[hybrid DFT (HSE06)] Ta6V2Pd (Immm, no. 71), +1.5% strain applied along the [010] axis: density of states N(E) averaged over approximately E_F ± 0.2 eV = 0.657 states/eV per atom, E_strained − E_unstrained = 2.602 meV/atom, uniaxial stress σ (positive in tension) = 3.228 GPa
[DFT (r2SCAN)] NbWAl2Rh2 (Imm2, no. 44), keeping the NbWRu2Rh2 lattice: density of states N(E) averaged over approximately E_F ± 0.2 eV = 0.851 states/eV per atom
[rMS-RPBEl] Co4PtNi4 (I4/mmm, no. 139), +2.4% strain applied along the [100] axis: density of states N(E) averaged over approximately E_F ± 0.2 eV = 0.883 states/eV per atom, spin polarisation in the vicinity of the Fermi level = -63.49 %, largest on-site spin moment = 1.919 Bohr magnetons
[hybrid DFT (HSE06)] Ga5SiTe4 (I4/m, no. 87): density of states N(E) averaged over approximately E_F ± 0.2 eV = 0.216 states/eV per atom
[PBEsol+SOC] GdScSi (I4/mmm, no. 139), biaxially strained by +3% in the (001) plane: density of states N(E) averaged over approximately E_F ± 0.2 eV = 0.998 states/eV per atom, largest on-site spin moment = 6.932 Bohr magnetons, highest atom-resolved orbital moment m_L in absolute value = 0.037 Bohr magnetons
[DFT-LDA] Zr2VSi2 (P4/mbm): density of states N(E) averaged over approximately E_F ± 0.2 eV = 0.591 states/eV per atom
[DFT (PBEsol)] Sr2TiBiO6 (R-3, no. 148): density of states N(E) averaged over approximately E_F ± 0.2 eV = 0.237 states/eV per atom
[DFT (r2SCAN)] La2PdNiBi2 (P-6m2): density of states N(E) averaged over approximately E_F ± 0.2 eV = 0.498 states/eV per atom
[DFT (r2SCAN)] Sc2NbAs3 (I4/mmm, no. 139): density of states N(E) averaged over approximately E_F ± 0.2 eV = 0.549 states/eV per atom
[DFT-LDA] MoPd3Si5 (P3m1, no. 156): density of states N(E) averaged over approximately E_F ± 0.2 eV = 0.486 states/eV per atom
[hybrid DFT (HSE06)] VCrPt6 (P4/mmm, no. 123), biaxially strained by -0.75% in the (001) plane (remark: doubtful: the cells may be in different spin or electronic states, so their differences needn't come from the stated change): density of states N(E) averaged over approximately E_F ± 0.2 eV = 0.605 states/eV per atom, spin polarisation in the vicinity of the Fermi level = 25.98 %, largest on-site spin moment = 3.494 Bohr magnetons, E_strained − E_unstrained = 0.927 meV/atom
[DFT (r2SCAN)] CuAgSn6 (R-3, no. 148): density of states N(E) averaged over approximately E_F ± 0.2 eV = 0.427 states/eV per atom, Hill shear modulus = 12.95 GPa, Hill Young's modulus E_H = 36.19 GPa, single-crystal elastic constant C11 = 83.38 GPa, single-crystal elastic constant C12 = 55.84 GPa, single-crystal elastic constant C13 = 48.95 GPa